zinc-blende InP (F-43m), +1% equibiaxial strain in (001)
functional: LDA
frequency of the lowest Γ-point optical mode (negative values denote imaginary frequencies): 301.8 1/cm

In2Ga2AlAs5 (R3m), R3m order with 21% unlike pairs
functional: r²SCAN
total energy minus that of the R3m configuration in which 43% of pairs are unlike: 0.310 meV atom⁻¹

ScSbSeTe2 (Cm)
functional: rev-vdW-DF2
m_e*: 0.55 mₑ

GeSiN2O (Cm)
functional: PBEsol
E − E(P21 ordering): 0.715 meV atom⁻¹

CuRu (Pm-3m), in the unit cell of TiRu
functional: PBEsol
near-Fermi-level density of states (DOS, window half-width ≈ 0.2 eV): 1.560 states/eV per atom
mean Fermi speed: 3.195 10⁵ m/s
max. atomic spin moment m_s: 0.000 Bohr magnetons

naquite (FeSi), -0.8% equibiaxial strain in (001)
functional: SevenNet-l3i5 (machine-learned potential)
total energy per atom referenced to zero strain: 0.976 meV atom⁻¹
average in-plane normal stress (+ tensile, − compressive): -1.772 GPa

Y5Si3B (P6_3/mcm)
functional: PBE
remark: doubtful: the average over energy may be far from the value at the Fermi level itself, and can even change the other way
near-Fermi-level density of states (DOS, window half-width ≈ 0.4 eV): 0.704 states/eV per atom

ordered PbS0.5Te0.5 (R-3m), +1% equibiaxial strain in (11-20)
functional: PBEsol
strain perpendicular to the (11-20) plane: -0.742 %